First-principles data

r2SCAN+rVV10 run on SnBr2 [P-3m1], sheet, 1 layer finished: CBM depth below vacuum = 4.11 eV